intermetallic Y2Ni2Ag [Cmmm]
functional: r²SCAN
mean Bader atomic volume of yttrium: 16.0 Å^3
mean Bader atomic volume of nickel: 18.5 Å^3
mean Bader atomic volume of silver: 28.6 Å^3

potassium yttrium selenide (KYSe2) [R-3m]
functional: r²SCAN+rVV10
electron density-of-states effective mass: 1.4 m_0
N_C (300 K): 4.2e+19 cm⁻³
ΔE to next CB: 2.21 eV
hole effective mass m_p*: 0.72 m_0
density-of-states mass m_d* for holes: 1.4 m_0
VB effective density of states at 300 K: 4.1e+19 cm⁻³

scandium ruthenium silicide (Sc4Ru7Si6) [Im-3m]
functional: r²SCAN
unscreened Drude plasma energy: 2.28 eV
lowest plasmon energy: 19.72 eV
solar absorptivity of the opaque material: 46 %
fraction of daylight transmitted by a 10-nm-thick film: 20 %
average imaginary part of the interband relative permittivity (800–2500 nm): 34

Al3B4HoO12 [R32]
functional: r²SCAN
remark: 4f levels left out
pressure derivative of the band gap: 11.8 meV/GPa
calculated V(dE_g/dV): -2.33 eV
calculated derivative of the smallest direct gap with respect to ln V: -2.30 eV
K: 198 GPa